First-principles data

Crystal, Case, Theory, Remark, Mean static electronic polarizability [Å³]
gaseous [LiH]2, name: lithium hydride dimer, ωB97M-V without VV10//ωB97X-D3(BJ), not checked against measurements, 5.33
gaseous RhO2, name: rhodium dioxide, ωB97M-V without VV10//ωB97X-D3(BJ), not checked against measurements, 6.02
gaseous Ta(vinyl)F4, name: tetrafluoro(vinyl)tantalum, ωB97M-V without VV10//ωB97X-D3(BJ), not checked against measurements, 9.86
gaseous Mg(OH)(OMe), name: hydroxo(methoxo)magnesium, ωB97M-V without VV10//ωB97X-D3(BJ), not checked against measurements, 6.27
gaseous Ni(C2Me2)(CO)2, name: (2-butyne)dicarbonylnickel, ωB97M-V without VV10//ωB97X-D3(BJ), not checked against measurements, 15.8
gaseous FeI3, name: iron triiodide, ωB97M-V without VV10//ωB97X-D3(BJ), not checked against measurements, 23.2
gaseous Al(SiH3), name: (silyl)aluminium, ωB97M-V without VV10//ωB97X-D3(BJ), not checked against measurements, 12.1
gaseous Ga(C5Me5)Me2, name: dimethyl(pentamethylcyclopentadienyl)gallium, ωB97M-V without VV10//ωB97X-D3(BJ), not checked against measurements, 25.7
gaseous SbH2Ph, name: dihydrido(phenyl)antimony, ωB97M-V without VV10//ωB97X-D3(BJ), not checked against measurements, 17.0
gaseous AlBr2, name: aluminium dibromide, ωB97M-V without VV10//ωB97X-D3(BJ), not checked against measurements, 11.4
gaseous MoI2, name: molybdenum diiodide, ωB97M-V without VV10//ωB97X-D3(BJ), not checked against measurements, 17.7
gaseous TeBr, name: tellurium monobromide, ωB97M-V without VV10//ωB97X-D3(BJ), not checked against measurements, 9.23